FeAl3 [P42/mnm], (111) surface, ending in Al over 2 Al; r2SCAN; E$_{vac}$ − E$_{F}$ 4.48 eV
tetragonal DyNi₂Ge₂ (101) [I4/mmm], Ni termination above Ge; r2SCAN; E$_{vac}$ − E$_{F}$ 4.84 eV
TmAl2 [Fd-3m], (100) surface, ending in 2 Al over Tm; r2SCAN; E$_{vac}$ − E$_{F}$ 4.21 eV
Ga$_{4}$Co$_{3}$Fe(100) surface [P4/mmm], top layer 4 Ga, then FeCo$_{3}$; r2SCAN; E$_{vac}$ − E$_{F}$ 3.85 eV
Co$_{4}$Y$_{3}$B$_{4}$N$_{3}$(101) surface [I4/mmm], top layer Co, then B, N and Y; r2SCAN; E$_{vac}$ − E$_{F}$ 3.84 eV
monoclinic Er₃CoSi₃ (001) [C2/m], Er termination above Co; r2SCAN; E$_{vac}$ − E$_{F}$ 2.90 eV
ZnMn$_{3}$C(100) surface [Pm$\bar{3}$m], top layer Mn$_{2}$C, then MnZn; r2SCAN; E$_{vac}$ − E$_{F}$ 4.23 eV
Ga$_{3}$Fe$_{3}$Mn$_{2}$(001) surface [Pmmm], top layer Mn, then Ga; r2SCAN; E$_{vac}$ − E$_{F}$ 4.57 eV
ScCo6Al5 [Cmmm], (021) surface, ending in Co over Al, Co and Al; r2SCAN; E$_{vac}$ − E$_{F}$ 4.35 eV
B2 ZnYb(110) surface [Pm$\bar{3}$m], top layer ZnYb, then ZnYb; r2SCAN; E$_{vac}$ − E$_{F}$ 3.24 eV
thiospinel CoRh2S4 [Fd-3m], (100) surface, ending in 2 S over 2 Rh; r2SCAN; E$_{vac}$ − E$_{F}$ 5.47 eV
V$_{6}$SrO$_{11}$(10$\bar{1}$0) surface [P6$_{3}$/mmc], top layer VO$_{4}$ (out of SrVO$_{4}$), then 4 V; r2SCAN; E$_{vac}$ − E$_{F}$ 3.81 eV
BiPd$_{6}$La(112) surface [P4/mmm], top layer BiPd6La, then BiPd6La; r2SCAN; E$_{vac}$ − E$_{F}$ 3.84 eV
WTa(11$\bar{2}$) surface [Cm], top layer WTa, then WTa; r2SCAN; E$_{vac}$ − E$_{F}$ 4.81 eV
alpha-Ir$_{2}$CeSi$_{2}$(103) surface, top layer Ir, then Si, pattern: 2 of 2 that end so; r2SCAN; E$_{vac}$ − E$_{F}$ 3.83 eV
Ba6Ga2O [P21/c], (001) surface, ending in half a plane of O over 2 Ba; r2SCAN; E$_{vac}$ − E$_{F}$ 2.19 eV